Simulation summary

formula, symmetry, observed, method, result
Au7P10I, P-62m, -, r²SCAN, ΔEf -0.18 eV/atom
trigonal SiS2, "P3121, trigonal", SiS2 (Ibam): formation enthalpy = -250.6 kJ/mol (298 K), r2SCAN+rVV10, ΔEf -0.63 eV/atom
tetragonal TlBa2La2Cu2O9, "I4/mmm, tetragonal", -, r²SCAN, atomic volume 14.4 Å3/atom
Pt2Cd7Zn, R-3m, -, r²SCAN, magnetic moment 0.00 μ_B/atom
CoICl, Cc, -, a study of an altermagnet's splitting in HSE06 (with r2SCAN+U's k-mesh correction), average altermagnetic splitting ⟨ΔE⟩ from HSE06 0.076 eV
hexagonal NiHf2Te2, "P63/mmc, hexagonal", -, r2SCAN+rVV10, magnetic moment 0.16 μ_B/atom
tetragonal Li2ZnO2, "P42/nmc, tetragonal", -, r2SCANh, atomic volume 9.5 Å3/atom
3R-ZrCl2, "R3m, rhombohedral", -, r2SCAN+rVV10, density ρ 4.19 g/cm^3; decomposition energy (negative if stable) -103 meV atom⁻¹; E_coh per atom 4.91 eV/atom
monoclinic Sr2HfNbO6, "P21/c, monoclinic", -, r²SCAN, decomposition energy (negative if stable) 40 meV atom⁻¹; total density of states (TDOS) at EF 0.20 per eV per atom
Nb2CrB6, P6/mmm, -, r²SCAN, modulus of elasticity in shear 202.9 GPa; Young modulus 484 GPa
Mn2Fe2GeP, P-6, -, r²SCAN, magnetic moment 1.55 μ_B/atom
tetragonal K3Fe2Si2O8, "P-4, tetragonal", -, GGA-PBE, site magnetic moment (max.) 3.39 Bohr magnetons; spontaneous magnetization 0.00 T; magnitude of the spin polarisation P at the Fermi energy 0.0 %; energy advantage of parallel spin alignment over the best alternative arrangement -10 meV per magnetic atom
PbZnF6, R-3, -, AFQMC on cohesion (with the RPA's size correction), atomisation energy per atom calculated with AFQMC 3.51 eV/atom; correlation fraction of the cohesive energy (E_coh^corr/E_coh) 37 %
Cu3Mo2Cl9, Cm, -, r²SCAN, magnetic moment 0.43 μ_B/atom
orthorhombic TaReSi, "Ima2, orthorhombic", -, GGA-PBE, density ρ 14.47 g/cm^3; decomposition energy (negative if stable) -33 meV atom⁻¹; E_coh per atom 7.34 eV/atom; total density of states (TDOS) at EF 0.34 per eV per atom
triclinic AgGa3Te5, "P1, triclinic", -, HSE, ΔEf -0.42 eV/atom